{"compound": "rhombohedral ordered Mg0.4Zn0.6S0.2Se0.8", "space_group": "No. 160", "system": "(11-20) surface, slab thickness = 6.0 Å", "method": "HSE06", "surface energy [J/m²]": 0.43}
{"compound": "tetragonal ordered GaP0.5Sb0.5", "space_group": "No. 122", "system": "(110) surface, slab thickness = 12.3 Å", "method": "PET-OMat-S (machine-learned potential)", "surface energy [J/m²]": 0.54}
{"compound": "monoclinic TiSnPtS6", "space_group": "No. 8", "method": "r2SCAN+rVV10", "volume [Å³ per atom]": 20.5}
{"compound": "AgPS", "space_group": "Pnma", "system": "(100) surface, 5.9 Å film", "method": "HISS", "calculated band gap [eV]": 0.99}